Computed values

Compound, System, Functional, Remark, Quadrupole coupling C_Q of ¹¹⁵In [MHz]
amorphous InGaZnO4 quenched at 3 K/ps, "In atom (bonded to 5 O and 1 H; to 6 O without the defect; 1.92 Å from the defect) at an O vacancy holding two H (charge 0; as two H on metals; the missing O was bonded to 2 In and 1 Zn; nearest metals In at 2.0 Å, In at 2.1 Å, Zn at 2.2 Å, Ga at 2.9 Å and Zn at 3.3 Å)", LAK on r2SCAN geometries, "such values missed their lab check, which had only other elements; a learned potential made the glass", 227